DFT results

| crystal | system | method | remark | result |
|---|---|---|---|---|
| initially bare Al(100), then modified (added F: 3.1 per nm²) | recoil ejection of AlF from the surface, kick along the outward normal to the group AlF as a whole with ligands that it shared with its neighbours, which has 7 Al-Al and 1 F-Al bonds to the surface and whose Al lies 3.82 Å below the highest atom, 1.27 nm² cell at 0 K, one trajectory after a recoil of 5.907 eV, the departing fragment being the kicked atoms with any ligands that hung on them, less any that have broken away | r2SCAN molecular dynamics | - | rise of the departing fragment (at 155.12 fs) 3.53 Å; rise of the departing fragment (at 194.35 fs) 4.04 Å; rise of the departing fragment (at 249.92 fs) 4.51 Å; rise of the departing fragment (at 312 fs) 5.02 Å; rise of the departing fragment (at 347.32 fs) 5.51 Å |
| bare wurtzite ZnO(10-10) after O → 2 Cl substitution at 1.5 nm⁻² | recoil ejection of ZnCl from the surface, kick along the outward normal to the group ZnCl as a whole with ligands that it shared with its neighbours, which has 2 Zn-O, 1 Zn-Cl and 2 Cl-Zn bonds to the surface and whose Zn lies 2.85 Å below the highest atom, 1.34 nm² cell at 0 K, one trajectory after a recoil of 6.541 eV, the departing fragment being the kicked atoms with any ligands that hung on them, less any that have broken away | r2SCAN molecular dynamics | - | rise of the departing fragment (at 165.17 fs) 3.52 Å; rise of the departing fragment (at 207.17 fs) 4.02 Å; rise of the departing fragment (at 264.17 fs) 4.50 Å |
| fluorinated m-HfO$_2$(001) (7.6 bridging F nm⁻²) | recoil ejection of Hf from the surface, kick 25° from the outward normal at a random open azimuth to the Hf atom, which has 4 Hf-O and 2 Hf-F bonds to the surface and lies 1.13 Å below the highest atom, 1.06 nm² cell at 0 K, one trajectory after a recoil of 30.67 eV, the departing fragment being the kicked atoms with any ligands that hung on them, less any that have broken away | r2SCAN molecular dynamics | may be off, as the trajectory didn't conserve energy well | rise of the departing fragment (at 288.87 fs) 6.50 Å; rise of the departing fragment (at 322.61 fs) 7.01 Å; rise of the departing fragment (at 375.05 fs) 7.50 Å |
| reconstructed a-SiO$_2$ surface with OH, further modified with 2.8 HCl per nm² | recoil ejection of Cl from the surface, kick along the outward normal to the Cl atom, which has no covalent bonds to the surface and lies 0.25 Å below the highest atom, 1.45 nm² cell at 0 K, one trajectory after a recoil of 1.915 eV, the departing fragment being the kicked atoms with any ligands that hung on them, less any that have broken away | r2SCAN molecular dynamics | may be off, as the trajectory didn't conserve energy well; a learned potential made the glass | rise of the departing fragment (at 16.3 fs) 0.51 Å; rise of the departing fragment (at 34.3 fs) 1.02 Å; rise of the departing fragment (at 55.3 fs) 1.50 Å; rise of the departing fragment (at 88.3 fs) 2.01 Å; rise of the departing fragment (at 119.8 fs) 2.52 Å; rise of the departing fragment (at 149.8 fs) 3.01 Å |